| crystal | symmetry | method | result |
|---|---|---|---|
| FeMnCuTe₄ | P4₁22 | r2SCAN | Mn spin moment magnitude (with SOC) 3.91 μ_B; Fe spin moment magnitude (with SOC) 2.82 μ_B; total spin moment (SOC included) 6.17 μB per formula unit |
| SnGaLa₆ | P4/mmm | r2SCAN | La spin moment magnitude (with SOC) 0.27 μ_B; total spin moment (SOC included) 2.53 μB per formula unit |